Calculated properties

cubic BN, V_{B}-C_{B} associate, charge -1, spin 1/2, about Cs symmetry, nucleus: N with 3 B at 1.47 to 1.48 Å, 2.75 Å from the atom with the most spin, mean of 2 alike
functional: PBEsol on HSE06 geometries
isotropic ¹⁴N hyperfine coupling a: 12.4 MHz
axial ¹⁴N hyperfine coupling b (A∥ = a + 2b): 7.01 MHz
quadrupole coupling eQVzz/h of ¹⁴N: -2.06 MHz
net spin on the atom (in its Voronoi cell): 0.134 electrons

wurtzite AlN (space group P63mc), Mo_{Al} center, charge 0, spin 1/2, about Cs symmetry, nucleus: N with 3 Al at 1.87 to 1.89 Å and 1 Mo at 1.98 Å, 1.98 Å from the atom with the most spin, mean of 2 alike
functional: DFT-HSE06
remark: the ground state is unsure
isotropic ¹⁴N hyperfine coupling a: -1.65 MHz
axial ¹⁴N hyperfine coupling b (A∥ = a + 2b): 2.44 MHz
net spin on the atom (in its Voronoi cell): 0.054 electrons
net p spin on the atom (in its PAW sphere): 0.019 electrons

β-Si3N4 (space group P63/m), Hf on Si's site next to a vacancy of N, charge 0, spin 1/2, on the N site with 3 Si at a mean 1.73 Å, about Cs symmetry, nucleus: N with 3 Si at 1.73 to 1.74 Å, 5.29 Å from the atom with the most spin, mean of 2 alike
functional: DFT-HSE06
isotropic ¹⁴N hyperfine coupling a: 1.58 MHz
axial ¹⁴N hyperfine coupling b (A∥ = a + 2b): 0.17 MHz
quadrupole coupling eQVzz/h of ¹⁴N: -2.37 MHz
field-gradient asymmetry η: 0.07
net spin on the atom (in its Voronoi cell): 0.003 electrons
net s spin on the atom (in its PAW sphere): 0.001 electrons

hexagonal GaN, Sr_{Ga} center, charge 0, spin 1/2, about Cs symmetry, nucleus: N with 3 Ga at 1.96 to 1.98 Å and 1 Sr at 2.32 Å, with the most spin
functional: DFT-HSE06
isotropic ¹⁴N hyperfine coupling a: 30.9 MHz
axial ¹⁴N hyperfine coupling b (A∥ = a + 2b): 37.3 MHz
quadrupole coupling eQVzz/h of ¹⁴N: 3.87 MHz
field-gradient asymmetry η: 0.04
net spin on the atom (in its Voronoi cell): 0.787 electrons
net s spin on the atom (in its PAW sphere): 0.021 electrons